## GeSi₂ (space group I4₁/amd)
PET-OMat-S (machine-learned potential) results
C44: 67.55 GPa
ν_VRH: 0.206
Vickers hardness (empirical model): 8.409 GPa
longitudinal wave speed cL in a polycrystal: 6.714 km s⁻¹
transverse acoustic velocity vT in polycrystalline form: 4.086 km s⁻¹
Debye temperature ΘD from the average sound velocity: 484.2 K

## HfZrSiGeO8 (space group I-4), 1 + 1 superlattice
SevenNet-l3i5 (machine-learned potential) results
C44: 70.24 GPa
highest Gamma-point phonon wavenumber of the calculated cell: 811.2 cm-1
ν_VRH: 0.327
longitudinal wave speed cL in a polycrystal: 7.096 km s⁻¹
transverse acoustic velocity vT in polycrystalline form: 3.597 km s⁻¹
Debye temperature ΘD from the average sound velocity: 550.7 K

## V₃Mn₃Pb₂ (space group P6̄m2)
PET-OMat-S (machine-learned potential) results
C44: 57.66 GPa
highest Gamma-point phonon wavenumber of the calculated cell: 275.9 cm-1

## In₂Ga₂P₂BiSb (space group P3m1), 1:1 superlattice
PET-MAD-S 1.6 (machine-learned potential) results
C44: 20.43 GPa
ν_VRH: 0.309
longitudinal wave speed cL in a polycrystal: 3.650 km s⁻¹
transverse acoustic velocity vT in polycrystalline form: 1.918 km s⁻¹
Debye temperature ΘD from the average sound velocity: 210.2 K

## HfSn₃Se₈ (space group R3̄m)
MACE-MPA-0 (machine-learned potential) results
C44: 14.31 GPa
highest Gamma-point phonon wavenumber of the calculated cell: 190.4 cm-1
ν_VRH: 0.259
longitudinal wave speed cL in a polycrystal: 2.956 km s⁻¹
transverse acoustic velocity vT in polycrystalline form: 1.686 km s⁻¹
Debye temperature ΘD from the average sound velocity: 183.5 K

## In₂Al₂PNSb₂ (space group P3m1), 1:1 superlattice
SevenNet-0 (machine-learned potential) results
C44: 10.78 GPa